First-principles data

Q: What does DFT-r2SCAN give for K2PaOsO6 (space group Fm-3m)?
A: The maximum integrated spin magnetization within an atomic sphere is 1.30 Bohr magnetons.

Task: estimate the DFT-r2SCAN result for SrPd2GaSn (space group P4/nmm).
Answer: ρ × λ (worst axis) 21.0 ×10⁻¹⁶ Ω m²

Task: estimate the r2SCAN+rVV10 result for InAlP₂S₈ (space group P222).
Answer: DOS effective mass m_d* of the conduction band 7.7 mₑ, effective density of states for electrons at room temperature 5.3e+20 cm⁻³, E_CB2 − E_CB1 0.14 eV, m_h* 1.7 mₑ, hole density-of-states effective mass 1.5 mₑ and effective density of states at the valence band edge at room temperature 4.8e+19 cm⁻³

Q: What does DFT-r2SCAN give for Ti₂Ni₄GaAl (space group P4/mmm)?
A: The EFG asymmetry parameter η at the Al site is 0.00, the Al quadrupolar coupling magnitude is 0.182 MHz and the highest Al NQR frequency is 0.055 MHz.

Q: What does r2SCAN+rVV10 give for Ba3Sn4Bi4 (space group Immm)?
A: The intraband plasma frequency is 2.92 eV, the Fermi velocity v_F (rms) is 5.68 ×10⁵ m/s, the bulk resistivity × electron mean free path is 35.0 ×10⁻¹⁶ Ω m², the min. plasma freq. is 2.27 eV, the largest intraband plasma frequency is 3.85 eV and the ρλ along the most favorable axis is 21.9 ×10⁻¹⁶ Ω m².

Q: What does DFT-r2SCAN give for MoCrP₂ (space group P6₃/mmc)?
A: The partial DOS of Mo 4d states at E_F per eV and Mo atom is 0.42, the partial DOS of Cr 3d states at E_F per eV and Cr atom is 0.56 and the partial DOS of P 3p states at E_F per eV and P atom is 0.093.

Q: What does DFT-HSE06 give for CsMnCl₃ (space group Pm3̄m)?
A: The calculated electronic band gap is 5.32 eV.

Task: estimate the DFT-r2SCAN result for Hf₂AuN (space group Cmcm).
Answer: average partial charge on hafnium by Bader partitioning 1.68 e, average partial charge on gold by Bader partitioning -1.33 e and average partial charge on nitrogen by Bader partitioning -2.02 e

Q: What does DFT-r2SCAN give for SrAlP (space group Pnma)?
A: The Al quadrupolar coupling magnitude is 8.40 MHz, the highest Al NQR frequency is 2.50 MHz, the zz component of the P electric-field-gradient tensor in its principal axis system is 5.38 ×10²¹ V/m² and the EFG asymmetry parameter η at the P site is 0.11.

Q: What does DFT-r2SCAN give for Nb2MnGa3 (space group R-3m)?
A: The atomic volume is 15.2 Å^3/atom.

Q: What does DFT-r2SCAN give for CaZn₄Ga₃ (space group P4/mmm)?
A: The zz component of the Ca electric-field-gradient tensor in its principal axis system is 1.23 ×10²¹ V/m², the EFG asymmetry parameter η at the Ca site is 0.00, the Ca quadrupolar coupling magnitude is 1.21 MHz, the highest Ca NQR frequency is 0.260 MHz, the zz component of the Zn electric-field-gradient tensor in its principal axis system is -1.00 ×10²¹ V/m² and the EFG asymmetry parameter η at the Zn site is 0.74.

Q: What does DFT-r2SCAN give for Sr₂ScAu₃Sn₄ (space group P4̄m2)?
A: The imaginary dielectric function ε_2 (interband only) at 0.5 eV is 37, the imaginary dielectric function ε_2 (interband only) at 0.75 eV is 24, the imaginary dielectric function ε_2 (interband only) at 1 eV is 22, the imaginary dielectric function ε_2 (interband only) at 1.25 eV is 20, the imaginary dielectric function ε_2 (interband only) at 1.5 eV is 20 and the imaginary dielectric function ε_2 (interband only) at 2 eV is 15.

Q: What does r2SCAN+U give for SrCu₃Pd₄O₁₂ (space group Im3̄)?
A: The L* (CIELAB colour) is 70, the a* coordinate in CIELAB color space is -1, the b* (CIELAB color) is -2 and the colour coordinate C* (CIELAB) is 2.

Task: estimate the DFT-r2SCAN result for La₂Ir₄Ga₃Sb (space group P4̄m2).
Answer: unscreened free-electron (Drude) plasma energy 3.48 eV, lowest unscreened intraband plasma energy over electric-field directions 1.95 eV, energy of the lowest-lying plasmon 14.45 eV, −Re(ε)/Im(ε) at a wavelength of 633 nm 0.14, opaque-surface solar absorptance α_sol 43 % and visible transmittance T_vis at a film thickness of 10 nm 26 %

Task: estimate the r2SCAN+rVV10 result for LiAuI₃ (space group P1̄).
Answer: average partial charge on lithium by Bader partitioning 0.90 e, average partial charge on gold by Bader partitioning -0.03 e and average partial charge on iodine by Bader partitioning -0.29 e

Q: What does r2SCAN+rVV10 give for Sn₆PTe₃Se₂ (space group C2/m)?
A: The ΔH_f is -0.27 eV atom⁻¹.